DFT results

According to DFT-PBE, a hexagonal NbTiN2(11-20) slab [P-6m2] (t_film = 7.4 Å) has a surface formation energy of 2.60 J/m2.

At the PBE+D4 level, a fluorite-type strontium chloride(111) slab [Fm-3m] (t_film = 16.0 Å) shows a surface formation energy of 0.27 J/m2.

According to DFT-PBE, the (11-20) surface of Pb2SSe [R-3m] (8.6 Å film) has a surface formation energy of 0.24 J/m2.

At the PET-MAD-S 1.6 (machine-learned potential) level, the (010) surface of Ti2Al2CN [Imm2] (4.2 Å film) shows a surface formation energy of 1.51 J/m2.

At the SevenNet-0 (machine-learned potential) level, an orthorhombic NiCoSi2(110) slab [Pmm2] (t_film = 6.5 Å) shows a surface formation energy of 1.01 J/m2.

At the SevenNet-l3i5 (machine-learned potential) level, an orthorhombic NiRuGeSi(010) slab [Pmn21] (t_film = 11.0 Å) shows a surface formation energy of 1.68 J/m2.

According to MACE-MPA-0 (machine-learned potential), a FeSi-type SnRh(001) slab (t_film = 10.2 Å) has a surface formation energy of 0.92 J/m2.

According to DFT-PBE, an ε-cobalt monosilicide(001) slab (t_film = 6.6 Å) (remark: doubtful: it includes the strain energy of another functional's geometry) has a surface formation energy of 1.89 J/m2.

At the DFT-PBEsol level, a rhombohedral Al2Ga3As5(11-20) slab [R3m] (t_film = 4.0 Å) shows a surface formation energy of 0.60 J/m2.

According to DFT-PBE, a rhombohedral GaInS3(11-20) slab [R3c] (t_film = 9.7 Å) has a surface formation energy of 0.29 J/m2.

According to DFT-PBEsol, a trigonal TiZr(10-10) slab [P-3m1] (t_film = 5.3 Å) has a surface formation energy of 1.83 J/m2.

At the DFT-PBE level, the (11-20) surface of MoRu [P-6m2] (5.5 Å film) shows a surface formation energy of 2.66 J/m2.